- CaSe2O5 (C2/c), (001) surface, 10.7 Å film: HISS computed energy band gap 5.60 eV
- NaZr2AsTe2 (R-3m), (11-20) surface plane, film 7.9 angstroms in thickness: DFT-PBEsol E_surf 0.86 J/m²
- scheelite-type LuVO4 (I41/a), La substituting for V, 25% La: DFT-HSE06 computed energy gap between occupied and unoccupied states 2.245 eV, total spin magnetic moment of the cell 2 Bohr magnetons, maximum spin magnetic moment on a single atom 0.741 Bohr magnetons
- HgZnCdSSe2 (P1): DFT-PBEsol (remark: doubtful: it relaxed to a cell whose proportions differ from the given one's by over 8%) Debye temperature from elastic constants 200.8 K
- BaSrSH2 (C2/m): WC average electron effective mass 0.70 m0
- Ga8N3As4Sb (P3m1): DFT-PBEsol bulk modulus B0 81 GPa
- SiS, neutral S-on-Si antisite defect in a sheet, cell size N_atoms = 48: DFT-PBEsol (remark: doubtful) E_vac − EF 5.60 eV
- ZrRh6Ge4 (P-6m2), Sn on the Ge site (6-fold site), x_Sn = 25%: DFT-r2SCAN lattice constant a 7.254 Å, c-axis lattice parameter 3.770 Å, average distance from the dopant site to its 6 nearest neighbors 2.640 Å, volume change per atom 4.862 %
- Cr7Se8 (C2/m), S substituting for Se (site 1 of 3), 1 in 16: DFT-r2SCAN (remark: doubtful: it includes the strain energy of another functional's geometry) substitutional energy 0.37 eV
- MgMn2F6 (R-3), (0001) surface plane, film 10.1 angstroms in thickness: DFT-HSE06 maximum spin magnetic moment on a single atom 4.485 Bohr magnetons
- Sc5Pt4Zn (P4/mmm): mBEEF N(E) within ~0.2 eV of EF 0.506 states/eV per atom
- SrCrF6 (R-3m): vdW-DF2 total magnetic moment per atom 0.25 Bohr magnetons per atom
- D022 VAl3 (I4/mmm), Bi substituting for Al (site 1 of 2), 1 in 27: PET-MAD-S 1.6 (machine-learned potential) substitutional energy 3.15 eV
- ZrNbMn4 (P-3m1): DFT-HSE06 computed energy band gap 0.00 eV
- SrPt3Si2 (P6_3/mmc), (10-10) surface plane, film 10.9 angstroms in thickness: DFT-HSE06 (remark: doubtful: it includes the strain energy of another functional's geometry) E_surf 1.60 J/m²
- Zn2Cd2SSe2Te (Amm2): vdW-DF-C09 (remark: doubtful: it includes the strain energy of another functional's geometry) ΔE_mix vs. Amm2 Cd4SSe2Te and Amm2 Zn4SSe2Te 11.53 meV atom⁻¹